compound, space group, system, theory, result, experiment
ordered W0.25Mo0.75SeS, No. 156, -, r²SCAN+rVV10, formation energy -0.84 eV per atom, -
Hf2 N1, No. 164, -, r²SCAN, phonon energy below which half of the resistivity at 77 K lies 14 meV, -
La3 Sb5 Ti1, No. 193, -, r²SCAN, highest phonon energy 27 meV, -
C2 In1 Li1 N4, No. 60, -, r²SCAN, vibrational free energy (50 K) 103 meV/atom; vibrational free energy (100 K) 102 meV/atom; vibrational free energy (200 K) 93 meV/atom; vibrational free energy (298 K) 78 meV/atom; vibrational free energy (600 K) -1 meV/atom; vibrational free energy (1000 K) -156 meV/atom, -
Ba1 Cu2 P2 S6, No. 2, -, HSE, electronic permittivity 5.08; refractive index 2.25; birefringence 0.296; reflectance below the gap 0.149; electronic polarisability 35.4 Å³ per formula unit, -
Ag1 Al2 Cu1 S4, No. 121, -, r²SCAN, refractive indices for light polarised (across c) 2.344; refractive indices for light polarised (along c) 2.438, -
Ge1 Ti1, No. 63, -, r²SCAN, phonon-limited resistivity at 300 K 39.0 μΩ cm, Ge1 Ti1 (Pnma): resistivity 152.2 μΩ cm (298 K)
ZrSi2-type HfGe2, -, at 300 K, r²SCAN, cubic forces at classical thermal displacements percent of harmonic 15; four phonon percent of heat carrying phonons scattering 8; tunnelling percent of conductivity 1, -